Computed values

W_4 on TiN(111):NH, with NH in all sites of the next N layer was studied in r2SCAN+rVV10 (remark: an idealized termination; this method missed its lab check; reactions weren't searched for, so a lower one may exist), where its energy difference E(surface bonds broken) − E(lowest intact form) equals -5.16 eV.
Within r2SCAN+rVV10, a cluster of 5 Cu atoms on adsorbate-free Si(100) in the p(2×2) buckled-dimer reconstruction (remark: this method missed its lab check; reactions weren't searched for, so a lower one may exist) is found to have an energy difference E(surface bonds broken) − E(lowest intact form) of -0.14 eV.
a cluster of 3 Ti atoms on α-cristobalite SiO2(101) with 4.9 surface F per nm² was studied in r2SCAN+rVV10 (remark: this method missed its lab check; reactions weren't searched for, so a lower one may exist), where its energy difference E(surface bonds broken) − E(lowest intact form) equals -3.26 eV.
Within r2SCAN+rVV10, the Rh_6 cluster on a 1T-PtSe2 monolayer (remark: this method missed its lab check; reactions weren't searched for, so a lower one may exist) is found to have an energy difference E(surface bonds broken) − E(lowest intact form) of -4.39 eV.